First-principles data

Ag2GeSbTe4 (space group P2/m) was studied in r2SCAN+rVV10, where its elastic constant (C44) equals 32.5 GPa, its elastic constant (C55) equals 32.1 GPa, its elastic constant (C66) equals 30.1 GPa, its elastic constant (C15) equals -11.7 GPa, its elastic constant (C25) equals 11.8 GPa and its elastic constant (C35) equals 0.0 GPa.
Within r2SCAN, hexagonal LaRb$_{2}$F$_{6}$ (space group P-62m) is found to have a magnetic moment of 0.11 μB/atom.